DFT results

formula & space group & system & theory & electron effective mass [mₑ] \\
\hline
SnTl$_{2}$Cl$_{6}$ & Fm$\bar{3}$m & +1.5% biaxial strain in the (001) plane & MS2 & 0.51 \\
Ga$_{2}$Sr$_{2}$O$_{5}$ & Immm & - & GGA-PBEsol & 0.45 \\